Calculated properties

cubic TiBaO<sub>3</sub> (uniaxially strained by +1.5% along [001]) was studied in WC (remark: doubtful), where its reciprocal of the direction-averaged inverse hole effective mass equals 1.171 m0.
ordered CuGa<sub>0.5</sub>Al<sub>0.5</sub>O<sub>2</sub> [Pc] was studied in r2SCAN meta-GGA (remark: doubtful), where its reciprocal of the direction-averaged inverse hole effective mass equals 6.362 m0.
Within r2SCAN meta-GGA, ReCaH<sub>9</sub> [P6<sub>3</sub>/mmc] is found to have a reciprocal of the direction-averaged inverse hole effective mass of 0.592 m0.
A sheet of Hf3TiSe8 (+0.5% uniaxial strain in its plane, at right angles to a shortest lattice vector) was studied in GGA-PBE (remark: doubtful: the gap is so narrow that the bands may be inverted), where its reciprocal of the direction-averaged inverse hole effective mass equals 0.150 m0.
PbAl2HfO6 [P4/mmm] was studied in GGA-PBE, where its reciprocal of the direction-averaged inverse hole effective mass equals 0.449 m0.
β-HgCu<sub>2</sub>I<sub>4</sub> [I-42m] (uniaxially strained by +2.4% along [110]) was studied in DFT-LDA, where its reciprocal of the direction-averaged inverse hole effective mass equals 0.348 m0.
cubic GeTiO<sub>3</sub> was studied in GGA-PBEsol (remark: doubtful), where its reciprocal of the direction-averaged inverse hole effective mass equals 1.429 m0.
Within GGA-PBEsol, ordered Mg<sub>0.5</sub>Zn<sub>0.5</sub>O [P3m1] is found to have a reciprocal of the direction-averaged inverse hole effective mass of 1.217 m0.